Simulation summary

crystal; symmetry; theory; remark; alloy formation enthalpy from the P3221 parent compounds SiO2 and GeO2 [meV per atom]
monoclinic Si2GeO6; C2; LAK; doubtful: it includes the strain energy of another functional's geometry; 12.68